{"formula": "Y₂MgGa₂", "sg": "P4/mbm, tetragonal", "xc": "PBE", "density [g/cc]": 4.83, "decomposition energy (negative if stable) [meV/atom]": 8, "atomization energy per atom [eV/atom]": 3.60, "electronic density of states at the Fermi level N(E_F) [per eV per atom]": 0.66}
{"formula": "CsIn2As2", "sg": "I4/mmm", "xc": "PBE", "density [g/cc]": 5.00, "atomization energy per atom [eV/atom]": 2.58, "electronic density of states at the Fermi level N(E_F) [per eV per atom]": 0.21}
{"formula": "CsAgS", "sg": "Cmcm, orthorhombic", "xc": "r²SCAN+rVV10", "pressure dependence of the mean index of refraction d⟨n⟩/dP [10⁻³ per GPa]": 44.98, "largest stress-optical coefficient [per TPa]": 29.5, "maximum acousto-optical figure of merit n⁶p²/(ρv³) for longitudinal sound waves [10⁻¹⁵ s³/kg]": 86.13, "highest value of the Brillouin figure n⁷p²/(ρv) [10⁻⁹ m² s/kg]": 814.8}
{"formula": "TlTe", "sg": "Pm-3m, cubic", "xc": "r²SCAN+rVV10, from the optical spectrum", "intraband plasma frequency [eV]": 6.08}
{"formula": "RbClF₂", "sg": "R-3m, rhombohedral", "xc": "r²SCAN+rVV10", "theoretical band gap [eV]": 3.96}
{"formula": "AgIn₂PS₂", "sg": "I-4m2, tetragonal", "xc": "r²SCAN+rVV10", "density [g/cc]": 4.85, "decomposition energy (negative if stable) [meV/atom]": 44, "atomization energy per atom [eV/atom]": 3.50}
{"formula": "Th2B", "sg": "R-3m", "xc": "r²SCAN", "ΔE_f [eV/atom]": -0.07}
{"formula": "half-Heusler LiAuSb", "xc": "r²SCAN, for the best-conducting or the mean polarisation", "lowest plasmon energy for the electric field along the most conductive direction or averaged over directions [eV]": 2.46}
{"formula": "Ti₅Te₄", "sg": "I4/m, tetragonal", "xc": "r²SCAN+rVV10", "largest site-resolved magnetic moment [μB]": 0.75, "μ_0M [T]": 0.00, "magnitude of the spin polarisation of the Fermi-level density of states [%]": 0.0, "lowest energy among non-FM spin configurations, referenced to FM [meV per magnetic atom]": -11.6}
{"formula": "NaBaIrH6", "sg": "F-43m", "xc": "PBEsol, at 300 K with vibrations", "finite-temperature volume V at 300 K (DFT-PBEsol, vibrations included) [Å³/atom]": 13.27}
{"formula": "NaGaCl₄", "sg": "I-42m, tetragonal", "xc": "HSE06", "theoretical band gap [eV]": 5.63}
{"formula": "PdCuAuZn", "sg": "Pmmm, orthorhombic", "xc": "PBEsol", "ΔE_f [eV/atom]": -0.32}
{"formula": "AcIn", "sg": "Pm-3m", "xc": "PBEsol", "maximum-to-minimum directional resistivity ratio": 1.00, "intrinsic (phonon-limited) resistivity along the easy transport direction at 300 K [μΩ·cm]": 44.51, "300 K nanowire resistivity for a square cross section 8 nm on a side [μΩ·cm]": 72.1}
{"formula": "Rb(AsF3)(BF4)", "sg": "P-1", "xc": "the Bethe-Salpeter equation (on r²SCAN's bands, from G0W0's gap)", "theoretical energy of the lowest optically active exciton (with E_g from G0W0) [eV]": 7.51}
{"formula": "W₂Sb₃O₉(BO₃)", "sg": "P1, triclinic", "xc": "HSE06", "theoretical band gap [eV]": 3.41}
{"formula": "BiTeCl", "sg": "Pnma, orthorhombic", "xc": "r²SCAN+rVV10", "cell volume per atom [Å³/atom]": 29.7}
{"formula": "Na₃H₂(OH)", "sg": "Cm, monoclinic", "xc": "r²SCAN", "density [g/cc]": 1.69, "decomposition energy (negative if stable) [meV/atom]": 22, "atomization energy per atom [eV/atom]": 2.63}
{"formula": "Zr₃I₂Br₄", "sg": "Cm, monoclinic", "xc": "vdW-DF-cx", "density [g/cc]": 5.88}
{"formula": "Ti₂CO₂", "sg": "P-3m1, trigonal", "xc": "r²SCAN+rVV10", "ΔE_f [eV/atom]": -2.29}
{"formula": "La₂ThO₄F₂", "sg": "P-3m1, trigonal", "xc": "r²SCAN", "density [g/cc]": 7.28, "decomposition energy (negative if stable) [meV/atom]": 6, "atomization energy per atom [eV/atom]": 7.16}
{"formula": "ZnGa₂SiP₄", "sg": "I-42m, tetragonal", "xc": "r²SCAN+rVV10", "lowest Γ-point optical vibrational wavenumber [cm⁻¹]": 108, "highest zone-centre phonon wavenumber with the longitudinal-optical (LO) correction [cm⁻¹]": 495}
{"formula": "K2ScTcO6", "sg": "Fm-3m", "xc": "r²SCAN", "remark": "without LO-TO splitting", "highest optical phonon frequency at Γ [cm⁻¹]": 847}
{"formula": "antiperovskite Ce₃InN", "xc": "r²SCAN", "cell volume per atom [Å³/atom]": 24.9}
{"formula": "ordered Cs₀.₅Na₀.₅N₃", "sg": "R-3m, rhombohedral", "xc": "r²SCAN", "frequency of the highest optical mode at q = 0 neglecting LO–TO splitting [cm⁻¹]": 2232, "position of the strongest Raman peak between 120 and 400 cm⁻¹ [cm⁻¹]": 167, "Raman efficiency of the most intense line between 120 and 400 cm⁻¹ [10⁻⁹ per cm and steradian]": 8.6, "differential Raman cross-section per unit volume summed over all non-LO lines between 120 and 400 cm⁻¹ [10⁻⁹ per cm and steradian]": 8.6, "area of the dominant Raman band in the 120–400 cm⁻¹ window normalised to the whole-spectrum area [%]": 1}
{"formula": "Sr₄N₂Te", "sg": "C2/m, monoclinic", "xc": "r²SCAN", "cell volume per atom [Å³/atom]": 29.4}
{"formula": "AuAlSe2", "sg": "R-3m", "xc": "QSGW", "theoretical band gap [eV]": 2.71}
{"formula": "Sr(HF)2(HF2)F", "sg": "P1", "xc": "r²SCAN", "theoretical min. direct gap [eV]": 8.18}
{"formula": "GaPSeS3", "sg": "P21/c", "xc": "r²SCAN+rVV10", "average effective mass of the heavier carrier [m0]": 2.16, "average effective mass m* of the heavier charge carrier relative to that of the lighter one": 1.79}
{"formula": "K₄AgCl₅", "sg": "I4, tetragonal", "xc": "HSE06", "theoretical min. direct gap [eV]": 4.79}
{"formula": "C6H6N4", "sg": "P-1", "xc": "HSE06+D3", "cell volume per atom [Å³/atom]": 9.7}
{"formula": "beta-Sn₂P₂O₇", "sg": "P-1, triclinic", "xc": "r²SCAN with independent particles and HSE06's gap", "ion-clamped dielectric constant within the independent-particle approximation (IPA)": 3.24, "Abbe number V_d": 28.8, "spread in the absorption edge across light polarizations [eV]": 0.38, "linear absorption coefficient at a wavelength of 589 nm [per μm]": 0.00}
{"formula": "AgS₂", "sg": "Pa-3, cubic", "xc": "PBEsol", "density [g/cc]": 5.03, "electronic density of states at the Fermi level N(E_F) [per eV per atom]": 0.44}